With rev-vdW-DF2 on r2SCAN+rVV10 geometries, we obtain for the reaction Sn-O + HBr → Sn-Br + H-O of one molecule with one Sn-O bond in amorphous SnO2 (at one 2.05 Å bond picked as typical, with the attacked Sn bonded to 6 O, and the leaving O to 3 Sn at angles of 102° and 130° to the bond) (remark: barely checked against measurements; a learned potential made the glass; other bonds change too; probably about 0.2 eV too low, to judge by coupled cluster on molecules; the search is unsure in glasses with a metal; includes a lasting rearrangement of the glass) a ΔE‡ (relative to the separated gas molecule and glass) of 5.23 eV.
Calculations on the etch step (*O)SiF3 + HCl(g) + H2O(g) → *OH + H2O(g) + SiClF3(g) (HCl breaking the last Si-O back bond, with H2O as the proton's relay; once the site has reacted with 2 HF) on hydroxylated (101) face of α-cristobalite (SiO2) bearing 4.9 Q³ silanols per nm² (1.63 nm² cell) with HSE06-D3(BJ)//r2SCAN+rVV10 with a ωB97M-V cluster correction (remark: r2SCAN+rVV10 missed its lab check on barriers; a higher saddle may lie on the way; the saddle covers only a later part of the step; the saddle may be that of another motion) yield a ΔE‡ measured from the separated reactants of 0.05 eV.
With PBE0-D3(BJ) on r2SCAN+rVV10 geometries, we obtain for the reaction Si-Si + HBr → Si-Br + H-Si of one molecule with one Si-Si bond in amorphous SiO_x (x = 1.75) in a supercell of composition Si40O70 (at one 2.3 Å bond picked for a low product, with the attacked Si bonded to 3 O and 1 Si, and the leaving Si to 3 O and 1 Si at angles of 110°, 110° and 111° to the bond) (remark: barely checked against measurements; the glass is a bond-switching model; other bonds change too; probably about 0.2 eV too low, to judge by coupled cluster on molecules) a ΔE‡ (relative to the separated gas molecule and glass) of 2.41 eV and a barrier height from the molecule's lowest-energy configuration adjacent to the bond of 1.32 eV.
With HSE06-D3(BJ)//r2SCAN+rVV10 with a CCSD(T) cluster correction, we obtain for the etch step (*N)SiF3 + HF(g) + HF(g) → *NH + HF(g) + SiF4(g) (HF breaking the last Si-N back bond, with a second HF as the proton's relay; once the site has reacted with 2 HF) on OH/NH-terminated β-Si3N4(0001) (6.0 OH/nm², 6.0 NH/nm²) (1.50 nm² cell) (remark: r2SCAN+rVV10 missed its lab check on barriers; the surface is metastable, as it has a lower form) a ΔE‡ measured from the separated reactants of 0.80 eV.